Calculated properties

PBEsol run on TiFeSi in P63/mmc finished: density of states within about 0.2 eV of the Fermi level = 0.892 states/eV per atom
HSE06 run on MnAg5 in Cmmm (remark: doubtful: it includes the strain energy of another functional's geometry) finished: energy of formation = -0.01 eV/atom
PBEsol run on TiTa2Ge6 in C222, +2.4% uniaxial strain along [001], other dimensions held finished: computed band gap = 0.00 eV
HSE06 run on hexagonal lanthanum copper lead sulfide (La3CuPbS7) in P6_3, hexagonal finished: density = 5.287 g/cm³, mean distance to the nearest neighbour = 2.494 Å, lattice constant a = 10.28 Å, lattice constant c = 6.260 Å, mean distance from the Pb site to its 4 nearest neighbours = 2.477 Å